PBEsol on HSE06 geometries run on monoclinic HfO2 in P21/c, zirconium–indium complex (Zr(Hf)–In(Hf)), charge 0, spin 1/2, about C1 symmetry, nucleus: O with 2 Hf at 2.03 to 2.08 Å and 1 In at 2.09 Å, 2.72 Å from the atom with the most spin finished: isotropic ¹⁷O HFCC = -4.82 MHz, anisotropic part b of the ¹⁷O hyperfine interaction (A∥ = a_iso + 2b) = -5.63 MHz, ¹⁷O quadrupolar coupling constant C_Q = -2.43 MHz, spin density integrated over the atom's Voronoi cell = 0.034 electrons
HSE06 run on β-Ga2O3 in C2/m, Ir on Ga's site, charge +2, spin 1, on the Ga site with 6 O at a mean 2.00 Å, about Cs symmetry, nucleus: O with 2 Ga at 1.90 to 2.03 Å and 1 Ir at 1.94 Å, 1.94 Å from the atom with the most spin, mean of 2 alike finished: isotropic ¹⁷O HFCC = -9.96 MHz, anisotropic part b of the ¹⁷O hyperfine interaction (A∥ = a_iso + 2b) = -14.0 MHz, ¹⁷O quadrupolar coupling constant C_Q = -4.90 MHz, asymmetry of the EFG tensor = 0.57, spin density integrated over the atom's Voronoi cell = 0.160 electrons, site-projected net spin of s character (PAW sphere) = 0.003 electrons
DD-PBE0 on HSE06 geometries run on alpha-Al2O3 in R-3c, Hf on Al's site next to interstitial O, charge +2, spin 1/2, about C1 symmetry, nucleus: O with 3 Al at 1.86 to 2.01 Å and 1 Hf at 1.99 Å, 2.37 Å from the atom with the most spin finished: isotropic ¹⁷O HFCC = -3.75 MHz, anisotropic part b of the ¹⁷O hyperfine interaction (A∥ = a_iso + 2b) = -5.10 MHz, ¹⁷O quadrupolar coupling constant C_Q = 2.42 MHz, spin density integrated over the atom's Voronoi cell = 0.025 electrons
HSE06 run on monoclinic ZrO2, fluorine–niobium complex (F(i)–Nb(Zr)), charge -2, spin 1, about C1 symmetry, nucleus: O with 2 Zr at 2.04 to 2.10 Å, 1 Nb at 2.18 Å and 1 F at 2.30 Å, 2.18 Å from the atom with the most spin finished: isotropic ¹⁷O HFCC = 0.71 MHz, anisotropic part b of the ¹⁷O hyperfine interaction (A∥ = a_iso + 2b) = 1.38 MHz, ¹⁷O quadrupolar coupling constant C_Q = 2.75 MHz, asymmetry of the EFG tensor = 0.05, spin density integrated over the atom's Voronoi cell = 0.042 electrons, atomic p spin population ρ_p (PAW sphere) = 0.007 electrons
DD-PBE0 on HSE06 geometries run on zircon-type HfSiO4, antimony-for-hafnium substitution, charge 0, spin 1/2, about D2d symmetry, nucleus: O with 1 Si at 1.62 Å and 2 Hf at 2.11 to 2.27 Å, 4.54 Å from the atom with the most spin, mean of 4 alike (remark: this charge is never the stable one) finished: isotropic ¹⁷O HFCC = -7.04 MHz, anisotropic part b of the ¹⁷O hyperfine interaction (A∥ = a_iso + 2b) = -1.81 MHz, spin density integrated over the atom's Voronoi cell = 0.010 electrons
DD-PBE0 on HSE06 geometries run on ordered Hf0.5Zr0.5O2 in Pc, vacancy–gallium complex (V(O)–Ga(Hf)), polar orthorhombic phase, Hf and Zr in alternate (001) planes, charge 0, spin 1/2, on the O site with 2 Hf and 1 Zr at a mean 2.11 Å, about C1 symmetry, nucleus: O with 1 Ga at 1.99 Å and 2 Zr at 2.01 to 2.13 Å, 1.99 Å from the atom with the most spin (remark: this charge is never the stable one) finished: isotropic ¹⁷O HFCC = -28.8 MHz, anisotropic part b of the ¹⁷O hyperfine interaction (A∥ = a_iso + 2b) = -6.23 MHz, ¹⁷O quadrupolar coupling constant C_Q = -2.48 MHz, spin density integrated over the atom's Voronoi cell = 0.044 electrons
r²SCAN on HSE06 geometries run on bixbyite In2O3 in Ia-3, Bi on In's site, charge +1, spin 1/2, on the In site with 6 O at a mean 2.19 Å, about C2 symmetry, nucleus: O with 3 In at 2.16 to 2.25 Å and 1 Bi at 2.25 Å, 2.25 Å from the atom with the most spin, mean of 2 alike (remark: in a test radical the isotropic part was over 25% off the all-electron value) finished: isotropic ¹⁷O HFCC = -42.3 MHz, anisotropic part b of the ¹⁷O hyperfine interaction (A∥ = a_iso + 2b) = -18.3 MHz
HSE06 run on rutile (TiO2), nickel-for-titanium substitution, charge +1, spin 1/2, about C1 symmetry, nucleus: O with 1 Ni at 1.88 Å and 2 Ti at 1.90 to 2.07 Å, 2.62 Å from the atom with the most spin (remark: this charge is never the stable one; the ground state is unsure) finished: isotropic ¹⁷O HFCC = -5.74 MHz, anisotropic part b of the ¹⁷O hyperfine interaction (A∥ = a_iso + 2b) = -4.60 MHz, ¹⁷O quadrupolar coupling constant C_Q = -7.29 MHz, asymmetry of the EFG tensor = 0.33, spin density integrated over the atom's Voronoi cell = 0.022 electrons, site-projected net spin of s character (PAW sphere) = 0.001 electrons
PBEsol on HSE06 geometries run on wurtzite ZnO in P63mc, magnesium–copper complex (Mg(Zn)–Cu(Zn)), charge 0, spin 1/2, about C1 symmetry, nucleus: O with 3 Zn at 1.96 Å and 1 Cu at 2.04 Å, 2.04 Å from the atom with the most spin finished: isotropic ¹⁷O HFCC = 2.18 MHz, anisotropic part b of the ¹⁷O hyperfine interaction (A∥ = a_iso + 2b) = -4.39 MHz, ¹⁷O quadrupolar coupling constant C_Q = 1.07 MHz, spin density integrated over the atom's Voronoi cell = 0.028 electrons
PBEsol on HSE06 geometries run on MgO in Fm-3m, titanium–boron complex (Ti(Mg)–B(Mg)), charge 0, spin 3/2, about C1 symmetry, nucleus: O with 1 B at 1.54 Å and 5 Mg at 2.08 to 2.37 Å, 3.49 Å from the atom with the most spin (remark: a state with opposed spins is lower; the ground state is unsure) finished: isotropic ¹⁷O HFCC = -25.4 MHz, anisotropic part b of the ¹⁷O hyperfine interaction (A∥ = a_iso + 2b) = -1.59 MHz, ¹⁷O quadrupolar coupling constant C_Q = -4.24 MHz, spin density integrated over the atom's Voronoi cell = 0.042 electrons
r²SCAN on HSE06 geometries run on cubic Y2O3 in Ia-3, Ni on Y's site, charge -2, spin 1/2, on the Y site with 6 O at a mean 2.28 Å, about C1 symmetry, nucleus: O with 1 Ni at 2.06 Å and 3 Y at 2.22 to 2.29 Å, 2.06 Å from the atom with the most spin (remark: in a test radical the isotropic part was over 25% off the all-electron value) finished: isotropic ¹⁷O HFCC = -25.8 MHz, anisotropic part b of the ¹⁷O hyperfine interaction (A∥ = a_iso + 2b) = -5.83 MHz
HSE06 run on quartz (SiO2) in P3221, magnesium–magnesium complex (Mg(Si)–Mg(Si)), charge -1, spin 1/2, about C1 symmetry, nucleus: O with 1 Si at 1.56 Å and 1 Mg at 1.88 Å, 2.49 Å from the atom with the most spin finished: isotropic ¹⁷O HFCC = -14.1 MHz, anisotropic part b of the ¹⁷O hyperfine interaction (A∥ = a_iso + 2b) = -6.02 MHz, ¹⁷O quadrupolar coupling constant C_Q = -2.24 MHz, asymmetry of the EFG tensor = 0.20, spin density integrated over the atom's Voronoi cell = 0.034 electrons, site-projected net spin of s character (PAW sphere) = 0.002 electrons
HSE06 run on zircon (ZrSiO4), phosphorus-for-silicon substitution, charge 0, spin 1/2, about Cs symmetry, nucleus: O with 1 Si at 1.61 Å and 2 Zr at 2.19 Å, 2.19 Å from the atom with the most spin (remark: this charge is never the stable one) finished: isotropic ¹⁷O HFCC = 6.58 MHz, anisotropic part b of the ¹⁷O hyperfine interaction (A∥ = a_iso + 2b) = -1.79 MHz, spin density integrated over the atom's Voronoi cell = 0.040 electrons, site-projected net spin of s character (PAW sphere) = -0.001 electrons, atomic p spin population ρ_p (PAW sphere) = 0.001 electrons
r²SCAN on HSE06 geometries run on tetragonal rutile SnO2, chromium-for-tin substitution, charge 0, spin 1, about D2h symmetry, nucleus: O with 1 Cr at 1.96 Å and 2 Sn at 2.08 Å, 1.96 Å from the atom with the most spin, mean of 4 alike (remark: in a test radical the isotropic part was over 25% off the all-electron value) finished: isotropic ¹⁷O HFCC = 0.63 MHz, anisotropic part b of the ¹⁷O hyperfine interaction (A∥ = a_iso + 2b) = 1.25 MHz
PBEsol on HSE06 geometries run on hexagonal GeO2, nitrogen–hafnium complex (N(O)–Hf(Ge)), charge +1, spin 1, about C1 symmetry, nucleus: O with 1 Ge at 1.73 Å and 1 Hf at 1.92 Å, 2.82 Å from the atom with the most spin finished: isotropic ¹⁷O HFCC = -4.56 MHz, anisotropic part b of the ¹⁷O hyperfine interaction (A∥ = a_iso + 2b) = -2.90 MHz, ¹⁷O quadrupolar coupling constant C_Q = -4.65 MHz, spin density integrated over the atom's Voronoi cell = 0.036 electrons